We ran harmonic transition-state theory on RPBE//rev-vdW-DF2 on the H-transfer step from adsorbed RhH(CO)4 to the Rh(111) surface, RhH(CO)4* → Rh(CO)4* + H* (remark: a bond is so stretched that an adsorbate may be little more than its pieces; it probably has a faster way to split) and found that its log10 of the forward rate constant in s⁻¹ (200 °C) is 12.7, its log10 of the forward rate constant in s⁻¹ (300 °C) is 12.8 and its log10 of the forward rate constant in s⁻¹ (400 °C) is 12.8.
When the reaction Ir(MeCp)* → Ir* + (MeCp)* on Ir(100) is calculated with harmonic transition-state theory on RPBE//rev-vdW-DF2, the log10 of the forward rate constant in s⁻¹ (200 °C) is -9.2, the log10 of the forward rate constant in s⁻¹ (300 °C) is -5.5, the log10 of the forward rate constant in s⁻¹ (400 °C) is -2.9 and the log10 of the backward rate constant in s⁻¹ (300 °C, per site at unit coverages) is 0.0.
When *RuCl2(CO)3 → *RuCl(CO)3 + *Cl on Ru(0001) predosed with chlorine to 3.9 atoms nm⁻² (surface cell area 1.02 nm²) is calculated with harmonic transition-state theory on optB88-vdW//rev-vdW-DF2 (remark: the same calculation in rev-vdW-DF2 missed its lab check on clean surfaces' barriers; the layer rearranges into a higher form than its reference, and a lower one may exist; may be too fast, as any rise to the separated fragments isn't counted), the log10 of the forward rate constant in s⁻¹ (200 °C) is 10.3, the log10 of the forward rate constant in s⁻¹ (300 °C) is 10.6 and the log10 of the forward rate constant in s⁻¹ (400 °C) is 10.8.
We ran harmonic transition-state theory on optB88-vdW//rev-vdW-DF2 on Cl ligand detachment on Al-terminated Ni2Al3(10-11) (Al(N(CH3)2)Cl → Al(N(CH3)2) + Cl, all species adsorbed) (remark: the same calculation in rev-vdW-DF2 missed its lab check on barriers) and found that its log10 of the forward rate constant in s⁻¹ (200 °C) is 7.8, its log10 of the forward rate constant in s⁻¹ (300 °C) is 8.6, its log10 of the forward rate constant in s⁻¹ (400 °C) is 9.2 and its log10 of the backward rate constant in s⁻¹ (300 °C, per site at unit coverages) is 8.8.
When the reaction MoO(acac)* → Mo(acac)* + O* on Mo(321) (acac: acetylacetonate) is calculated with harmonic transition-state theory on rev-vdW-DF2 (remark: this method missed its lab check on barriers), the log10 of the forward rate constant in s⁻¹ (200 °C) is 3.5, the log10 of the forward rate constant in s⁻¹ (300 °C) is 5.1, the log10 of the forward rate constant in s⁻¹ (400 °C) is 6.3 and the log10 of the backward rate constant in s⁻¹ (300 °C, per site at unit coverages) is 8.3.
We ran harmonic transition-state theory on RPBE//rev-vdW-DF2 on bond scission in Co(CH2CHCH2)(CO)3* giving Co(CH2CHCH2)(CO)2* and CO* on the Si-terminated (111) facet of CoSi2 bearing 16.1 Si adatoms per nm² (surface cell area 1.49 nm²) (remark: the barrier may be too high, as the path starts above the reactants' lowest state; only an estimate, as no saddle converged; may be too fast, as any rise to the separated fragments isn't counted) and found that its log10 of the forward rate constant in s⁻¹ (200 °C) is 2.3, its log10 of the forward rate constant in s⁻¹ (300 °C) is 4.5, its log10 of the forward rate constant in s⁻¹ (400 °C) is 6.0 and its log10 of the reaction probability per collision from the gas (300 °C) is -13.8.
When the dissociation of adsorbed Al(N(CH3)2)2Cl into adsorbed Al(N(CH3)2)Cl and N(CH3)2 on Al/Ru-terminated RuAl(110) is calculated with harmonic transition-state theory on optB88-vdW//rev-vdW-DF2 (remark: the same calculation in rev-vdW-DF2 missed its lab check on barriers), the log10 of the forward rate constant in s⁻¹ (200 °C) is 6.0, the log10 of the forward rate constant in s⁻¹ (300 °C) is 7.2, the log10 of the forward rate constant in s⁻¹ (400 °C) is 8.0, the log10 of the backward rate constant in s⁻¹ (300 °C, per site at unit coverages) is 9.9 and the log10 of the reaction probability per collision from the gas (300 °C) is 0.0.